At the r2SCAN meta-GGA level, K$_{4}$Li$_{2}$TiGe$_{4}$O$_{13}$ (P4nc, tetragonal) shows a hole effective mass in the ab plane of 6.8 m_0. According to r2SCAN+rVV10, Cd$_{3}$BeTe$_{4}$ (I$\bar{4}$2m, tetragonal) has an E$_{form}$ of -0.49 eV/atom. According to r2SCAN+rVV10, Na$_{3}$PaSe$_{4}$ (Cmmm, orthorhombic) has a mean atoms-in-molecules (AIM) basin volume for Na of 9.5 Å3, a mean atoms-in-molecules (AIM) basin volume for Pa of 20.1 Å3 and a mean atoms-in-molecules (AIM) basin volume for Se of 38.7 Å3. According to r2SCAN+U+rVV10 shifted to the HSE06 gap, Mn$_{3}$In$_{4}$Cl$_{10}$ (I4/mmm, tetragonal) has an energy at which direct absorption first reaches 1 per micrometre of 4.03 eV, a calculated blueshift of the absorption onset from the bandgap of 0.02 eV, an energy at which direct absorption first reaches 10 per micrometre of 4.42 eV, an α$_{dir}$(589 nm) of 0.00 per μm and a maximum theoretical PV efficiency for a 0.5-micrometer-thick absorber (direct absorption only) of 0.0 %.